CuGaSnSe4 [I-4] by r²SCAN => clamped-ion dielectric permittivity ε(∞) 9.01, wavenumber of the lowest optical phonon at the Γ point 68 cm-1, ω_max(Γ) with LO–TO splitting 254 cm-1, reciprocal effective permittivity for polarons (1/ε∞ − 1/ε0) 0.0249
BaGe2O5 [Cmce] by r²SCAN => clamped-ion dielectric permittivity ε(∞) 3.77, wavenumber of the lowest optical phonon at the Γ point 46 cm-1, ω_max(Γ) with LO–TO splitting 890 cm-1
tetragonal Ru2Ge3 by r²SCAN => clamped-ion dielectric permittivity ε(∞) 23.10, wavenumber of the lowest optical phonon at the Γ point -17 cm-1, ω_max(Γ) with LO–TO splitting 351 cm-1
ordered Hg0.5Cd0.5Te [R3m] by HSE06+D3 => clamped-ion dielectric permittivity ε(∞) 9.15, wavenumber of the lowest optical phonon at the Γ point 22 cm-1, ω_max(Γ) with LO–TO splitting 166 cm-1